Calculated properties

[PBE0-D3(BJ)//ωB97X-D3(BJ)] P⁻ formation from gaseous P(OH) by electron attachment with loss of neutral OH (remark: not checked against measurements): thermochemical threshold energy at 0 K = 2.99 eV
[r2SCAN+rVV10] 6-layer MoS₂ with AbA BcB AbA BcB AbA BcB stacking, stacking listed bottom to top, anions in uppercase (remark: not checked against measurements): valence band maximum relative to the vacuum above (at Γ) = -5.527 eV, share of the valence band maximum on layer 1 from the bottom = 4 %, share of the valence band maximum on layer 2 from the bottom = 18 %, share of the valence band maximum on layer 3 from the bottom = 29 %, share of the valence band maximum on layer 4 from the bottom = 31 %, share of the valence band maximum on layer 5 from the bottom = 16 %
[B3LYP-D4/C-PCM with no outer waters] [MgCl(OH)(H₂O)₄] species in an aqueous medium, octahedral, spin multiplicity 1: bond length from Mg to Cl = 2.516 Å, bond length from Mg to hydroxide = 1.962 Å, shortest bond length from Mg to water = 2.136 Å, longest bond length from Mg to water = 2.146 Å
[rev-vdW-DF2//r2SCAN+rVV10] TiN(111), with a full layer of NH in the places of the next N, reaction N-H* + SiMe3(NMe2) → N-SiMe3* + HNMe2 (first ligand exchange), 0.93 nm² cell (remark: not checked against measurements): adsorption energy before reaction (negative if bound) = -0.58 eV, reaction energy (from the separated reactants to the separated products) = 0.72 eV, reaction energy (from the separated reactants to the separated products, at the best site found) = -0.27 eV, reaction energy (from the separated reactants to the adsorbed products, before desorption) = 0.30 eV, desorption energy of the gaseous product = 0.41 eV
[ωB97M-V/C-PCM//B3LYP-D4] acid hydrolysis of the Si–O bond in Si(OH)₃-OGe(OH)₃ (a cluster model of SiGe oxide) with aqueous H₃O⁺, with 3 extra explicit water molecules and 1 M etchant, via an associative route (remark: this method missed its lab check; in ωB97M-V/SMD it lies below a neighboring minimum, so is no barrier from that side; probably too high, as the hydronium must stay beside the bond): Gibbs energy of the second transition state relative to the separated reactants (H transfer, 25 °C) = 72.0 kJ/mol, Gibbs energy of the third transition state relative to the separated reactants (Si-O breaks, 25 °C) = 83.6 kJ/mol
[PBEsol on r2SCAN+rVV10 geometries] Gd substituting for Hf at a (011)-oriented head-to-tail 90° domain wall in ferroelectric orthorhombic HfO₂ (Pca21), twin variants related by abc → acb, charge state -1, defect coordinates (0.5, 0.5, 0) referred to the paraelectric parent cell, one defect in 74 Å² of wall, wall moves by O displacements within the original cation tetrahedra (remark: not checked against measurements; the periodic cell distorts the wall's potential step; the wall slides freely from some places; uncorrected for its images' field, which can attract the wall): barrier for the wall to step through the defect (easier direction) = 0.005 eV, barrier for the wall to step through the defect (harder direction) = 0.157 eV, highest overall climb for the wall to pass the defect (easier direction) = 0.249 eV, highest overall climb for the wall to pass the defect (harder direction) = 0.279 eV
[r2SCAN+rVV10 with spin–orbit coupling] Al_W in free-standing monolayer 2H-WS₂ (remark: such values missed their lab check): transition level above valence band (+1/0) = -0.18 eV, transition level below conduction band (+1/0) = 1.90 eV, transition level relative to the vacuum level (+1/0) = -5.91 eV, transition level above valence band (0/-1) = 0.86 eV, transition level below conduction band (0/-1) = 0.85 eV, transition level relative to the vacuum level (0/-1) = -4.86 eV
[r2SCAN+rVV10] free-standing monolayer h-BN with a four-atom hole (one N and its three neighbours) whose 6 rim atoms are replaced by O, in a periodic sheet of 68 atoms: highest filled level relative to the vacuum = -6.24 eV, lowest empty level relative to the vacuum = -0.85 eV